First-principles data

According to optPBE-vdW, NiIrMo2 in #47 has a density of states within about 0.4 eV of the Fermi level of 0.818 states/eV per atom.

At the AM05 level, Bi3InAg4Sb4 in #6 shows a density of states within about 0.4 eV of the Fermi level of 0.416 states/eV per atom.

At the PBEsol level, Si3C in #156 (at 6 GPa) (remark: doubtful: the cell's symmetry or starting geometry may have kept it from a lower structure) shows a density of states within about 0.4 eV of the Fermi level of 0.292 states/eV per atom.

According to r2SCAN, La2SbSe in #12 has a density of states within about 0.4 eV of the Fermi level of 0.455 states/eV per atom.

According to AM05, BaCu2In in Pmma has a density of states within about 0.4 eV of the Fermi level of 0.572 states/eV per atom.

According to HSE06, C2NbMo3 in #164 has a density of states within about 0.4 eV of the Fermi level of 0.346 states/eV per atom and an energy of mixing from CMo2 and CNb2 in the P-3m1 structure of -31.11 meV/atom.

According to r2SCAN, Mo3Ti3C4N2 in #99 has a density of states within about 0.4 eV of the Fermi level of 0.464 states/eV per atom.

According to AM05, Cu3MnNi4 in #42 has a density of states within about 0.4 eV of the Fermi level of 1.090 states/eV per atom, a spin polarisation near the Fermi level of -22.08 % and a largest spin moment on one atom of 3.281 μB.

According to LDA, Co2MnFe in P4/mmm has a density of states within about 0.4 eV of the Fermi level of 0.806 states/eV per atom, a spin polarisation near the Fermi level of 22.62 % and a largest spin moment on one atom of 2.743 μB.

At the rMS-RPBEl level, Ta4Nb4NiPd3 in I4mm shows a density of states within about 0.4 eV of the Fermi level of 0.780 states/eV per atom.

At the rev-vdW-DF2+SOC level, CrRh2Sn in I4/mmm (-2% uniaxial strain along [110]) shows a density of states within about 0.4 eV of the Fermi level of 0.588 states/eV per atom, a largest spin moment on one atom of 2.732 μB and a largest orbital moment on one atom, in size of 0.018 μB.

According to PBEsol, Ru3NbTaLa in #139 has a density of states within about 0.4 eV of the Fermi level of 0.648 states/eV per atom, a shear modulus (Hill average) of 67.48 GPa, a Young's modulus (Hill average) of 178.8 GPa, a highest zone-centre vibration of the computed cell of 239.7 cm⁻¹, a Poisson's ratio (Hill average) of 0.325 and a longitudinal speed of sound in a polycrystal of 4.792 km/s.